CoMn on amorphous Al2O3
functional: r2SCAN with HSE06 band edges
remark: a learned potential made the glass; doubtful
φBp: 3.85 eV

fcc Ni (111)/rhombohedral Ca2PI (0001)
functional: r2SCAN+rVV10
shortest interatomic distance across the interface: 2.55 angstrom
interface dipole barrier: 0.683 eV

HfNI/MoSSe bilayer
functional: r2SCAN+rVV10
areal binding energy: 16.5 meV/Å^2
interlayer distance: 3.68 angstrom
interfacial dipole step ΔV: -0.0817 eV

hexagonal Pd2Si (11-21)/wurtzite-derived Zn2PN3 (100)
functional: r2SCAN+rVV10
remark: this method failed a lab check: work of separation
work of separation: 1.80 J m⁻²

I41/a BaMoO4(001) on P4/nmm AgLaOS(001)
functional: r2SCAN+rVV10 with HSE06 band edges
valence-band edge of BaMoO4 above that of AgLaOS: -3.47 eV
conduction-band edge of BaMoO4 above that of AgLaOS: -0.335 eV

R3c BiFeO3(11-20) on F-43m ZnSe(110)
functional: r2SCAN+rVV10 with HSE06 band edges
valence-band edge of BiFeO3 above that of ZnSe: -1.28 eV
conduction-band edge of BiFeO3 above that of ZnSe: -0.240 eV

Cmce Ba2PdF6(100) on Amm2 BaTiO3(100)
functional: r2SCAN+rVV10 with HSE06 band edges
valence-band edge of Ba2PdF6 above that of BaTiO3: 0.354 eV
conduction-band edge of Ba2PdF6 above that of BaTiO3: 0.863 eV

InxGa1−xSb (x = 0.3125)/InxAl1−xSb (x = 0.6875) (substrate: In0.25Al0.75Sb(001))
functional: HSE06 + SOC
conduction-band edge of In0.6875Al0.3125Sb above that of In0.3125Ga0.6875Sb: 0.391 eV
valence-band edge of In0.3125Ga0.6875Sb above that of In0.6875Al0.3125Sb: 0.0437 eV
theoretical bandgap of In0.3125Ga0.6875Sb: 0.255 eV
theoretical bandgap of In0.6875Al0.3125Sb: 0.690 eV

PtSeS/WS2 bilayer
functional: r2SCAN+rVV10 with HSE06 band edges
remark: this method failed a lab check: barrier for holes
valence-band edge of WS2 above that of PtSeS: 0.838 eV

hexagonal Pm (0001)/orthorhombic RuAs2 (101), coincidence cell 2
functional: r2SCAN+rVV10 with HSE06 band edges
remark: this method failed a lab check: a barrier's change between two metals on one substrate; 4f levels left out
φBn: 0.513 eV
φBp: 0.485 eV

cubic TbHg (110)/monoclinic Cu2SiS3 (010)
functional: r2SCAN+rVV10
remark: this method failed a lab check: work of separation
work of separation: 1.88 J m⁻²

Ibam SiS2(100) on P42/mnm SnO2(101)
functional: r2SCAN+rVV10
work of separation: 1.28 J m⁻²
shortest interatomic distance across the interface: 1.67 angstrom
interface dipole barrier: 0.141 eV

P21/c Ba2Bi2O5(100) on P21/m ZrSe3(101)
functional: r2SCAN+rVV10 with HSE06 band edges
valence-band edge of Ba2Bi2O5 above that of ZrSe3: -1.86 eV
conduction-band edge of Ba2Bi2O5 above that of ZrSe3: -0.0756 eV

MoSeTe/WSTe bilayer
functional: r2SCAN+rVV10
areal binding energy: 17.8 meV/Å^2
interlayer distance: 3.99 angstrom
interfacial dipole step ΔV: 0.0289 eV

Y3InO6 [R-3]
functional: r2SCAN
modulus of rigidity: 62 GPa
modulus of elasticity: 163 GPa

orthorhombic Sb2S3 (101)/cubic BaF2 (111) interface, coincidence cell 3
functional: r2SCAN+rVV10 with HSE06 band edges
valence-band edge of Sb2S3 above that of BaF2: 3.38 eV
conduction-band edge of Sb2S3 above that of BaF2: -3.67 eV